Simulation summary

LuMoO$_4$Cl (#2) by r²SCAN => number of electrons in occupied 2p states per O atom 4.7, barycentre of the filled part of the O 2p band referenced to the valence band edge E$_v$ -2.85 eV, number of electrons in occupied 3p states per Cl atom 5.5, barycentre of the filled part of the Cl 3p band referenced to the valence band edge E$_v$ -1.07 eV
PtCuSb4 (P21/c) by r²SCAN => number of electrons in occupied 5p states per Sb atom 3.3, mean energy of the filled antimony 5p states measured from the Fermi level -3.33 eV
Ba$_2$As (#139) by r2SCAN+rVV10 => number of electrons in occupied 5p states per Ba atom 6.0, mean energy of the filled barium 5p states measured from the Fermi level -14.54 eV, number of electrons in occupied 4s states per As atom 1.8, mean energy of the filled arsenic 4s states measured from the Fermi level -10.14 eV, number of electrons in occupied 4p states per As atom 4.9, mean energy of the filled arsenic 4p states measured from the Fermi level -2.21 eV
La4GeSbN (Cmcm) by r2SCAN+rVV10 => number of electrons in occupied 4p states per Ge atom 3.1, mean energy of the filled germanium 4p states measured from the Fermi level -1.60 eV, number of electrons in occupied 5s states per Sb atom 1.5, mean energy of the filled antimony 5s states measured from the Fermi level -9.44 eV, number of electrons in occupied 5p states per Sb atom 3.7, mean energy of the filled antimony 5p states measured from the Fermi level -2.71 eV
BaMg$_2$GaGe (#107) by r²SCAN => number of electrons in occupied 5p states per Ba atom 6.0, mean energy of the filled barium 5p states measured from the Fermi level -13.63 eV, number of electrons in occupied 4s states per Ga atom 1.5, mean energy of the filled gallium 4s states measured from the Fermi level -6.12 eV, number of electrons in occupied 4p states per Ga atom 3.2, mean energy of the filled gallium 4p states measured from the Fermi level -1.75 eV
Ga2GeV12S24 (Imm2) by r²SCAN => number of electrons in occupied 3d states per V atom 3.8, barycentre of the filled part of the V 3d band referenced to the valence band edge E$_v$ -2.54 eV, number of electrons in occupied 3p states per S atom 4.5, barycentre of the filled part of the S 3p band referenced to the valence band edge E$_v$ -3.79 eV
La$_6$As$_5$F (#12) by r2SCAN+rVV10 => number of electrons in occupied 4p states per As atom 3.7, mean energy of the filled arsenic 4p states measured from the Fermi level -2.53 eV, number of electrons in occupied 2p states per F atom 5.6, mean energy of the filled fluorine 2p states measured from the Fermi level -6.78 eV
GdCu$_4$Al$_8$ (#139) by r²SCAN => number of electrons in occupied 5d states per Gd atom 2.7, mean energy of the filled gadolinium 5d states measured from the Fermi level -2.86 eV, number of electrons in occupied 4f states per Gd atom 7.0, mean energy of the filled gadolinium 4f states measured from the Fermi level -5.41 eV, number of electrons in occupied 3d states per Cu atom 9.7, mean energy of the filled copper 3d states measured from the Fermi level -4.39 eV
Y$_4$NiPd$_3$ (#25) by r²SCAN => number of electrons in occupied 4d states per Y atom 2.0, mean energy of the filled yttrium 4d states measured from the Fermi level -2.13 eV, number of electrons in occupied 3d states per Ni atom 8.9, mean energy of the filled nickel 3d states measured from the Fermi level -1.58 eV, number of electrons in occupied 4d states per Pd atom 9.3, mean energy of the filled palladium 4d states measured from the Fermi level -3.49 eV
Rb$_2$TeS$_2$ (#36) by r2SCAN+rVV10 => number of electrons in occupied 4p states per Rb atom 6.0, barycentre of the filled part of the Rb 4p band referenced to the valence band edge E$_v$ -10.99 eV, number of electrons in occupied 5s states per Te atom 1.8, barycentre of the filled part of the Te 5s band referenced to the valence band edge E$_v$ -11.25 eV, number of electrons in occupied 5p states per Te atom 3.9, number of electrons in occupied 3p states per S atom 4.9
C$_{14}$H$_{16}$N$_2$O$_4$ (#7) by r2SCAN+rVV10 => number of electrons in occupied 2p states per N atom 3.6, barycentre of the filled part of the N 2p band referenced to the valence band edge E$_v$ -3.67 eV
K3Tl(SO4)2 (P-3m1) by r²SCAN => number of electrons in occupied 3p states per S atom 1.2, barycentre of the filled part of the S 3p band referenced to the valence band edge E$_v$ -5.94 eV, number of electrons in occupied 2p states per O atom 4.9, barycentre of the filled part of the O 2p band referenced to the valence band edge E$_v$ -2.69 eV
BiZnInF$_6$ (#149) by r²SCAN => number of electrons in occupied 5s states per In atom 1.9, barycentre of the filled part of the In 5s band referenced to the valence band edge E$_v$ -0.96 eV, number of electrons in occupied 5p states per In atom 0.4, barycentre of the filled part of the In 5p band referenced to the valence band edge E$_v$ -4.01 eV, number of electrons in occupied 2p states per F atom 5.7, barycentre of the filled part of the F 2p band referenced to the valence band edge E$_v$ -4.11 eV
MgZr$_4$SnC$_2$ (#187) by r²SCAN => number of electrons in occupied 2p states per C atom 3.3, mean energy of the filled carbon 2p states measured from the Fermi level -3.29 eV
PtGe$_2$ (platinum digermanide) (#58) by r²SCAN => number of electrons in occupied 5d states per Pt atom 8.9, mean energy of the filled platinum 5d states measured from the Fermi level -4.05 eV, number of electrons in occupied 4s states per Ge atom 1.5, mean energy of the filled germanium 4s states measured from the Fermi level -8.43 eV, number of electrons in occupied 4p states per Ge atom 2.6, mean energy of the filled germanium 4p states measured from the Fermi level -3.60 eV
Mg$_2$AgAuGa (#11) by r²SCAN => number of electrons in occupied 4d states per Ag atom 9.8, mean energy of the filled silver 4d states measured from the Fermi level -5.42 eV, number of electrons in occupied 5d states per Au atom 9.7, mean energy of the filled gold 5d states measured from the Fermi level -5.31 eV, number of electrons in occupied 4s states per Ga atom 1.4, mean energy of the filled gallium 4s states measured from the Fermi level -6.44 eV
NiRhTaO6 (P42nm) by r2SCAN+U => number of electrons in occupied 2p states per O atom 4.9, barycentre of the filled part of the O 2p band referenced to the valence band edge E$_v$ -3.30 eV
CsRbSnTe$_2$Se (#12) by r2SCAN+rVV10 => number of electrons in occupied 5p states per Sn atom 2.2, number of electrons in occupied 5s states per Te atom 1.8, barycentre of the filled part of the Te 5s band referenced to the valence band edge E$_v$ -10.13 eV, number of electrons in occupied 5p states per Te atom 4.7, barycentre of the filled part of the Te 5p band referenced to the valence band edge E$_v$ -1.38 eV, number of electrons in occupied 4p states per Se atom 4.9
Ce$_3$Si$_2$ (#127) by r²SCAN => number of electrons in occupied 5d states per Ce atom 2.3, mean energy of the filled cerium 5d states measured from the Fermi level -1.58 eV, number of electrons in occupied 4f states per Ce atom 1.1, mean energy of the filled cerium 4f states measured from the Fermi level -0.38 eV, number of electrons in occupied 3p states per Si atom 2.8, mean energy of the filled silicon 3p states measured from the Fermi level -2.03 eV
CoPd2Sn6 (P21/c) by r²SCAN => number of electrons in occupied 3d states per Co atom 8.0, mean energy of the filled cobalt 3d states measured from the Fermi level -1.81 eV, number of electrons in occupied 4d states per Pd atom 9.3, mean energy of the filled palladium 4d states measured from the Fermi level -3.56 eV, number of electrons in occupied 5s states per Sn atom 1.5, mean energy of the filled tin 5s states measured from the Fermi level -7.14 eV
La$_{12}$Co$_5$Pt (#12) by r2SCAN+rVV10 => number of electrons in occupied 5d states per Pt atom 8.8, mean energy of the filled platinum 5d states measured from the Fermi level -4.04 eV
Pb$_2$VO(AsO$_4$)$_2$ (#14) by r2SCAN+U => number of electrons in occupied 6s states per Pb atom 1.9, barycentre of the filled part of the Pb 6s band referenced to the valence band edge E$_v$ -5.85 eV, number of electrons in occupied 6p states per Pb atom 0.8, barycentre of the filled part of the Pb 6p band referenced to the valence band edge E$_v$ -4.16 eV, number of electrons in occupied 3d states per V atom 2.9, barycentre of the filled part of the V 3d band referenced to the valence band edge E$_v$ -3.48 eV
CaLa2HfP4 (P2/m) by r²SCAN => number of electrons in occupied 5d states per La atom 2.0, number of electrons in occupied 4f states per La atom 0.2, mean energy of the filled lanthanum 4f states measured from the Fermi level -1.36 eV, number of electrons in occupied 5d states per Hf atom 2.7, number of electrons in occupied 3p states per P atom 4.1, mean energy of the filled phosphorus 3p states measured from the Fermi level -1.93 eV
Sc$_3$Cu$_2$Zn$_3$ (#189) by r²SCAN => number of electrons in occupied 3d states per Sc atom 2.1, mean energy of the filled scandium 3d states measured from the Fermi level -1.78 eV, number of electrons in occupied 3d states per Cu atom 9.7, mean energy of the filled copper 3d states measured from the Fermi level -3.64 eV, number of electrons in occupied 3d states per Zn atom 10, mean energy of the filled zinc 3d states measured from the Fermi level -7.27 eV
KMgCrF$_6$ (#163) by r2SCAN+U => number of electrons in occupied 3p states per K atom 6.0, barycentre of the filled part of the K 3p band referenced to the valence band edge E$_v$ -10.77 eV, number of electrons in occupied 3d states per Cr atom 3.9, barycentre of the filled part of the Cr 3d band referenced to the valence band edge E$_v$ -1.95 eV, number of electrons in occupied 2p states per F atom 5.7, barycentre of the filled part of the F 2p band referenced to the valence band edge E$_v$ -3.51 eV
Ca$_2$MgAg$_4$Al$_3$ (#115) by r²SCAN => number of electrons in occupied 4d states per Ag atom 9.8, mean energy of the filled silver 4d states measured from the Fermi level -5.52 eV, number of electrons in occupied 3p states per Al atom 2.9, mean energy of the filled aluminum 3p states measured from the Fermi level -2.34 eV
C$_{13}$H$_{11}$Cl$_2$N (#2) by r2SCAN+rVV10 => number of electrons in occupied 2p states per C atom 2.8, barycentre of the filled part of the C 2p band referenced to the valence band edge E$_v$ -4.68 eV, number of electrons in occupied 1s states per H atom 0.7, barycentre of the filled part of the H 1s band referenced to the valence band edge E$_v$ -4.93 eV, number of electrons in occupied 2p states per N atom 3.6, barycentre of the filled part of the N 2p band referenced to the valence band edge E$_v$ -2.99 eV
Au5InTe (P4/mmm) by r²SCAN => number of electrons in occupied 5s states per Te atom 1.9, mean energy of the filled tellurium 5s states measured from the Fermi level -11.67 eV, number of electrons in occupied 5p states per Te atom 4.4, mean energy of the filled tellurium 5p states measured from the Fermi level -3.56 eV
K3Mg2VF9 (P-3m1) by r2SCAN+U => number of electrons in occupied 3p states per K atom 6.0, barycentre of the filled part of the K 3p band referenced to the valence band edge E$_v$ -14.19 eV, number of electrons in occupied 3d states per V atom 3.4, barycentre of the filled part of the V 3d band referenced to the valence band edge E$_v$ -0.80 eV, number of electrons in occupied 2p states per F atom 5.8, barycentre of the filled part of the F 2p band referenced to the valence band edge E$_v$ -6.07 eV
Y3RuIr2In2Sn (Amm2) by r²SCAN => number of electrons in occupied 5s states per In atom 1.1, mean energy of the filled indium 5s states measured from the Fermi level -6.02 eV, number of electrons in occupied 5p states per In atom 2.1, mean energy of the filled indium 5p states measured from the Fermi level -2.75 eV, number of electrons in occupied 5s states per Sn atom 1.3, mean energy of the filled tin 5s states measured from the Fermi level -8.04 eV
Ta2RhPd6 (C2/m) by r²SCAN => number of electrons in occupied 5d states per Ta atom 3.7, mean energy of the filled tantalum 5d states measured from the Fermi level -3.31 eV, number of electrons in occupied 4d states per Rh atom 8.3, mean energy of the filled rhodium 4d states measured from the Fermi level -2.98 eV, number of electrons in occupied 4d states per Pd atom 9.2, mean energy of the filled palladium 4d states measured from the Fermi level -3.34 eV
Sc$_4$SiS$_2$ (#63) by r²SCAN => number of electrons in occupied 3d states per Sc atom 2.0, mean energy of the filled scandium 3d states measured from the Fermi level -2.38 eV, number of electrons in occupied 3p states per Si atom 3.4, mean energy of the filled silicon 3p states measured from the Fermi level -2.29 eV, number of electrons in occupied 3p states per S atom 4.7, mean energy of the filled sulfur 3p states measured from the Fermi level -5.43 eV